DFT results

Calculations on Mg4S3Te (space group P3m1, trigonal) with MACE-MPA-0 (machine-learned potential) yield a shear modulus (Hill average) of 15.36 GPa, a Young's modulus (Hill average) of 41.58 GPa, an elastic constant C11 of 67.08 GPa, an elastic constant C12 of 36.84 GPa, an elastic constant C13 of 35.15 GPa and an elastic constant C33 of 77.46 GPa.
Calculations on H4FeO2Cl2 (space group C2/m, monoclinic) with GGA-PBEsol yield a shear modulus (Hill average) of 8.82 GPa, a Young's modulus (Hill average) of 23.54 GPa, a largest spin moment on one atom of 3.276 μB, a Poisson's ratio (Hill average) of 0.335, a longitudinal speed of sound in a polycrystal of 3.747 km/s and a transverse speed of sound in a polycrystal of 1.868 km/s.
With GGA-PBEsol, we obtain for gadolinium oxide (space group P-4m2, tetragonal) a shear modulus (Hill average) of 45.89 GPa, a Young's modulus (Hill average) of 121.1 GPa, an elastic constant C11 of 189.2 GPa, an elastic constant C12 of 98.03 GPa, an elastic constant C13 of 59.40 GPa and an elastic constant C33 of 198.0 GPa. Measurements on Gd2O3 (monoclinic, C2/m) find a shear modulus of 58 GPa (polycrystal, 293 K, zero porosity, read from graph). Measurements on Gd2O3 (phase not stated) find a Young's modulus of 124 GPa (ceramic, containing about 2% Tb, sintered at 1500 C).
Calculations on Y3TiN4 (space group Pm-3m, cubic) with SevenNet-l3i5 (machine-learned potential) yield a shear modulus (Hill average) of 109.1 GPa, a Young's modulus (Hill average) of 274.7 GPa, an elastic constant C11 of 342.2 GPa, an elastic constant C12 of 113.9 GPa and an elastic constant C44 of 105.8 GPa.
With MACE-MPA-0 (machine-learned potential), we obtain for CdZnSc4O8 (space group F-43m) a shear modulus (Hill average) of 58.04 GPa, a Young's modulus (Hill average) of 153.5 GPa, an elastic constant C11 of 195.0 GPa, an elastic constant C12 of 118.4 GPa, an elastic constant C44 of 76.71 GPa and a Poisson's ratio (Hill average) of 0.322.
Calculations on yttrium scandate (space group R-3, rhombohedral) with MACE-MPA-0 (machine-learned potential) yield a shear modulus (Hill average) of 69.41 GPa, a Young's modulus (Hill average) of 180.4 GPa, an elastic constant C11 of 266.6 GPa, an elastic constant C12 of 128.9 GPa, an elastic constant C13 of 90.89 GPa and an elastic constant C33 of 213.7 GPa.
With PET-MAD-S 1.6 (machine-learned potential), we obtain for silver sulfide bromide (space group R3, rhombohedral) a shear modulus (Hill average) of 8.85 GPa, a Young's modulus (Hill average) of 24.67 GPa, an elastic constant C11 of 52.49 GPa, an elastic constant C12 of 34.51 GPa, an elastic constant C13 of 31.76 GPa and an elastic constant C33 of 46.58 GPa.
Calculations on Mn2HgS3 (space group P3m1) with MACE-MPA-0 (machine-learned potential) yield a shear modulus (Hill average) of 11.29 GPa, a Young's modulus (Hill average) of 30.79 GPa, an elastic constant C11 of 63.04 GPa, an elastic constant C12 of 33.13 GPa, an elastic constant C13 of 24.14 GPa and an elastic constant C33 of 53.93 GPa.
Calculations on Rb2ZrWCl6 (space group P-3m1) with MACE-MPA-0 (machine-learned potential) (remark: doubtful: it relaxed to a cell whose proportions differ from the given one's by over 8%) yield a shear modulus (Hill average) of 10.62 GPa, a Young's modulus (Hill average) of 28.20 GPa, an elastic constant C11 of 42.37 GPa, an elastic constant C12 of 18.88 GPa, an elastic constant C13 of 17.11 GPa and an elastic constant C33 of 56.58 GPa.
Calculations on BaAl2HfO6 (space group P4/mmm) with MACE-MPA-0+D3(BJ) (machine-learned potential) yield a shear modulus (Hill average) of 95.92 GPa, a Young's modulus (Hill average) of 245.6 GPa, an elastic constant C11 of 285.6 GPa, an elastic constant C12 of 174.3 GPa, an elastic constant C13 of 109.1 GPa and an elastic constant C33 of 323.0 GPa.
Calculations on manganese gallate (space group Fd-3m, cubic) with SevenNet-l3i5 (machine-learned potential) (remark: not the ground state) yield a shear modulus (Hill average) of 50.12 GPa, a Young's modulus (Hill average) of 136.6 GPa, an elastic constant C11 of 203.5 GPa, an elastic constant C12 of 147.8 GPa, an elastic constant C44 of 74.24 GPa and a Poisson's ratio (Hill average) of 0.363.
With EAM (force field), we obtain for Mo2Co (space group Fm-3m, cubic) (remark: doubtful: the cell is unstable against strain in DFT) a shear modulus (Hill average) of 37.45 GPa, a Young's modulus (Hill average) of 104.2 GPa, an elastic constant C11 of 218.8 GPa, an elastic constant C12 of 130.6 GPa, an elastic constant C44 of 33.57 GPa and a Poisson's ratio (Hill average) of 0.392.